Computed values

formula, symmetry, theory, electronic density of states near the Fermi level (within about 0.2 eV) [states/eV per atom]
Ag4SnBi, F-43m, DFT-LDA, 0.377